Calculations on ordered Sc₀.₃In₀.₁Ga₀.₂Al₀.₄N in C2 with DFT (PBEsol) (remark: doubtful: it relaxed to a cell whose proportions differ from the given one's by over 8%) yield an average volume per atom of 12.2 Å3/atom.
With HSE06 hybrid DFT, we obtain for the (100) WVTi surface in P4/nmm (slab thickness = 6.2 Å) a vacuum work function of 3.67 eV.
Calculations on a neutral H interstitial (Hᵢ) in In₆ZnBa in P4/mmm (32-atom simulation cell) with AM05 yield an electronic density of states near the Fermi level (within about 0.4 eV) of 0.303 states/eV per atom.
With DFT (PBEsol), we obtain for the (010) ordered Hf₀.₂₅Ti₁.₇₅N surface in Imm2 (slab thickness = 3.5 Å) a calculated band-gap energy of 0.00 eV.